{"compound": "NbIr₇", "space_group": "Fm3̄m", "system": "V_Nb⁰ center, 32-site supercell, μ_Nb at the Nb-rich limit", "method": "LDA+SOC", "remark": "doubtful: it includes the strain energy of another functional's geometry", "formation energy [eV]": 3.58}
{"compound": "CrFe₂Pd₈", "space_group": "C2/m", "method": "DFT-PBEsol", "remark": "not the ground state", "longitudinal sound velocity v_l (polycrystalline) [km/s]": 5.044, "transverse sound velocity v_t of the polycrystalline aggregate [km/s]": 2.521, "elastic Debye temperature θ_D [K]": 349.1}
{"compound": "Ba3Nb2CrO9", "space_group": "P-3m1", "method": "r2SCAN+rVV10", "near-Fermi-level density of states (DOS, window half-width ≈ 0.4 eV) [states/eV per atom]": 0.139, "spin polarization P close to the Fermi level [%]": -75.78, "maximum local spin moment [Bohr magnetons]": 2.381}
{"compound": "InGaP2", "space_group": "Pmc21", "system": "(010) surface, 13.9 Å film", "method": "GW (G₀W₀@r2SCAN)", "calculated band gap E_g [eV]": 2.06, "experimental value": "bulk InGaP2 (phase not stated): band gap = 1.86 eV (lattice-matched to GaAs; varies with ordering)"}
{"compound": "Sc₅CoZn₄", "space_group": "P4/mmm", "system": "Hg_Zn center (8-fold site), sublattice concentration 1/16", "method": "DFT (r2SCAN)", "unit-cell parameter a [angstrom]": 3.290, "unit-cell parameter c [angstrom]": 16.69, "mean dopant–neighbour distance over the 8 closest atoms [angstrom]": 2.942, "ΔV/V (per-atom volumes) [%]": 0.809}
{"compound": "ScPtNiGa", "space_group": "P6̄m2", "system": "(112̄0)-oriented surface, 10.4 Å thick film", "method": "DFT (r2SCAN)", "work function φ [eV]": 4.27}
{"compound": "Ca₂NCl", "space_group": "P6₃/mmc", "system": "V_Cl⁰ center, 32-site supercell", "method": "hybrid DFT (HSE06)", "calculated largest energy gap near the Fermi level [eV]": 0.964, "calculated electronic gap between occupied and empty levels [eV]": 0.867, "net spin magnetization integrated over the cell [Bohr magnetons]": 1, "maximum local spin moment [Bohr magnetons]": 0.016}
{"compound": "HfCoNiIn", "space_group": "F4̄3m", "method": "PET-OMat-S (machine-learned potential)", "longitudinal sound velocity v_l (polycrystalline) [km/s]": 4.479, "transverse sound velocity v_t of the polycrystalline aggregate [km/s]": 2.305, "elastic Debye temperature θ_D [K]": 308.9}
{"compound": "V₆Cr₅In", "space_group": "Immm", "method": "hybrid DFT (HSE06)", "calculated band gap E_g [eV]": 0.00}
{"compound": "D022 VAl₃", "space_group": "I4/mmm", "system": "Pd_Al center (site 1 of 2), sublattice concentration 1/27", "method": "rSCAN", "remark": "doubtful: it includes the strain energy of another functional's geometry", "substitution energy [eV]": 0.40}
{"compound": "A15 Mo₃Sn", "space_group": "Pm3̄n", "system": "Cd_Sn center, sublattice concentration 1/8", "method": "mBEEF", "near-Fermi-level density of states (DOS, window half-width ≈ 0.4 eV) [states/eV per atom]": 0.550}
{"compound": "Al5NP4", "space_group": "I-4", "method": "hybrid DFT (HSE06)", "calculated band gap E_g [eV]": 2.21}
{"compound": "Cd₄Zn₄Se₇Te", "space_group": "P3m1", "system": "Sb_Se center (site 7 of 7), 14.3% Sb substitution", "method": "DFT-PBEsol", "remark": "doubtful", "net spin magnetization integrated over the cell [Bohr magnetons]": 0.099, "maximum local spin moment [Bohr magnetons]": 0.035}
{"compound": "Sr₄Zn₂N₂AsP", "space_group": "Pm", "method": "PET-OMAD-S (machine-learned potential)", "volume [Å³ per atom]": 21.6}
{"compound": "Ti₈FeCoRh₂", "space_group": "I4/mmm", "method": "DFT-PBEsol", "volume [Å³ per atom]": 14.2}
{"compound": "MgCu₂Zn₄", "space_group": "R3̄m", "system": "(101̄1)-oriented surface, 10.8 Å thick film", "method": "hybrid DFT (HSE06)", "calculated band gap E_g [eV]": 0.00}
{"compound": "GeTe", "space_group": "P4/m", "system": "(001)-oriented surface, 9.9 Å thick film", "method": "vdW-DF3-opt2", "VBM depth below vacuum [eV]": 5.04}
{"compound": "MgLu₂TiO₆", "space_group": "P2₁/c", "system": "(010)-oriented surface, 8.3 Å thick film", "method": "HSE03", "CBM depth below vacuum [eV]": 2.41}
{"compound": "IrCo₂Cu₂Al₅", "space_group": "C2/m", "system": "Ga_Al center (next to 3 Al, 3 Co, 3 Cu and 2 Ir), sublattice concentration 1/15", "method": "rVV10", "remark": "doubtful: it includes the strain energy of another functional's geometry", "substitution energy [eV]": 0.56}
{"compound": "Ta₂WN₃", "space_group": "P3", "system": "V_Ta⁰ center (6-fold site), 36-atom simulation cell, with respect to the elemental phases", "method": "vdW-DF3-opt1", "remark": "doubtful: it includes the strain energy of another functional's geometry", "formation energy [eV]": 0.29}
{"compound": "Mg₂Pb₂Se₃Te", "space_group": "P1", "method": "MS1", "remark": "doubtful: it includes the strain energy of another functional's geometry", "enthalpy of formation [eV/atom]": -0.78}
{"compound": "Ba₂MgAs₂", "space_group": "Cmc2₁", "system": "Sr_Ba center (7-fold site), sublattice concentration 1/12", "method": "DFT-PBEsol", "substitution energy [eV]": -0.07}
{"compound": "BaPt₄Al₆", "space_group": "P6̄m2", "system": "V_Al⁰ center (12-fold site), 33-site supercell", "method": "SOGGA", "near-Fermi-level density of states (DOS, window half-width ≈ 0.4 eV) [states/eV per atom]": 0.392}
{"compound": "TaV₂N₃", "space_group": "R32", "method": "RPA@r2SCAN", "excess enthalpy over a mechanical mixture of P6̄m2 TaN and P6̄m2 VN [meV/atom]": 8.890}